When the (010) B4 N3 P1 surface (Cm) (4.1 Å thick) is calculated with PBE, the specific surface energy is 1.42 J m-2.
When the (111) Cu surface (Fm-3m) (10.5 Å thick) is calculated with EAM (force field), the specific surface energy is 1.50 J m-2. When Cu (Fm-3m) is measured, the mean surface energy is 1.65 J/m².
We ran PET-MAD-S 1.6 (machine-learned potential) on a (11-20) slab of lead tin selenide (Pb4SnSe5) (R-3m) (6.6 Å thick) and found that its specific surface energy is 0.53 J m-2.
When the (110) surface of HfGeTe4 (Cmc21) (7.7 Å film) is calculated with PET-OMAD-S (machine-learned potential), the specific surface energy is 0.60 J m-2.
We ran PET-MAD-S 1.6 (machine-learned potential) on the (100) Ge2 Nb1 Si2 W1 surface (C2/m) (4.1 Å thick) and found that its specific surface energy is 1.51 J m-2.
We ran PBE+D3(BJ) on the (110) rock salt LuS surface (11.3 Å thick) and found that its specific surface energy is 1.43 J m-2.
We ran MACE-MPA-0 (machine-learned potential) on the (110) bcc Nb surface (9.4 Å thick) and found that its specific surface energy is 2.04 J m-2. As measured, Nb (Im-3m) has a mean surface energy of 2.1 J/m² (high temperature, near melting point).
We ran PBEsol on a (001) slab of niningerite (MgS) (13.1 Å thick) (remark: doubtful: it includes the strain energy of another functional's geometry) and found that its specific surface energy is 0.51 J m-2.
When the (010) surface of M'-YTaO4 (P2/c) (5.4 Å film) is calculated with SevenNet-0+D3(BJ) (machine-learned potential), the specific surface energy is 0.88 J m-2.
When the (11-20) Hg1 Se1 Te2 Zn2 surface (P3m1) (6.4 Å thick) is calculated with PET-MAD-S 1.6 (machine-learned potential), the specific surface energy is 0.26 J m-2.
We ran PW91 on the (11-20) C1 In2 O1 surface (P3m1) (3.7 Å thick) (remark: doubtful: it includes the strain energy of another functional's geometry) and found that its specific surface energy is 0.81 J m-2.
When the (100) surface of ZrCuSi2 (P4/nmm) (5.5 Å film) is calculated with r²SCAN (remark: doubtful: it includes the strain energy of another functional's geometry), the specific surface energy is 2.03 J m-2.
When the (010) Ge2 S1 Te1 surface (Cm) (6.0 Å thick) is calculated with PET-MAD-S 1.6 (machine-learned potential), the specific surface energy is 0.39 J m-2.
When the (11-20) Al1 B1 Sb2 surface (R3m) (6.1 Å thick) is calculated with PBE, the specific surface energy is 0.35 J m-2.
We ran PW91 on the (10-10) intermetallic Na2MgSn surface (P6_3/mmc) (13.0 Å thick) (remark: doubtful: it includes the strain energy of another functional's geometry) and found that its specific surface energy is 0.69 J m-2.
We ran PBE on the (110) thortveitite-type In2Si2O7 surface (5.2 Å thick) and found that its specific surface energy is 0.83 J m-2.
We ran PET-MAD-S 1.6 (machine-learned potential) on the (10-10) surface of Sc2AlN3 (P-3m1) (13.4 Å film) and found that its specific surface energy is 3.48 J m-2.
We ran PET-OMat-S (machine-learned potential) on the (100) surface of FeNiB2 (Pmn21) (9.2 Å film) and found that its specific surface energy is 2.80 J m-2.
When the (100) surface of IrCo4 (C2/m) (7.3 Å film) is calculated with SevenNet-l3i5 (machine-learned potential), the specific surface energy is 2.50 J m-2.
When the (110) intermetallic Zr2PtZn surface (P4mm) (9.5 Å thick) is calculated with PBEsol, the specific surface energy is 1.58 J m-2.
When the (110) surface of Rh2CdSn (Fm-3m) (6.8 Å film) is calculated with PET-OMat-S (machine-learned potential), the specific surface energy is 0.95 J m-2.
We ran PBE on the (110) intermetallic W2Mo3 surface (C2/m) (12.6 Å thick) (remark: doubtful: it includes the strain energy of another functional's geometry) and found that its specific surface energy is 3.36 J m-2.
When the (0001) beta-Sn3N4 surface (P6_3/m) (8.7 Å thick) is calculated with PBE, the specific surface energy is 1.52 J m-2.
When a (100) slab of chromium niobium oxide (CrNbO4) (I-4m2) (7.7 Å thick) is calculated with r²SCAN (remark: doubtful: it includes the strain energy of another functional's geometry), the specific surface energy is 0.83 J m-2.